Computed values

HSE06+D3(BJ) run on O dangling bond (backed by one Hf) near the interface of amorphous HfO2 on monolayer WSe2, within non-crystalline HfO2, 1.3 Å from interface no. 1 (remark: one site in one model; one charge is only metastable; this method missed its lab check) finished: trap energy above the valence band of 1L WSe2, 0/-1 transition = -0.04 eV